Simulation summary

MgCu₂SnSe₄ (space group I-4), shear strain of +4.5% between the [110] and [001] directions / r2SCAN meta-GGA (remark: without LO-TO splitting) / maximum zone-center phonon frequency (no LO-TO splitting) 286 cm^-1
La₂Y₃LiS₈ (space group P1) / MACE-MPA-0 (machine-learned potential) / Debye temperature (elastic) 296.6 K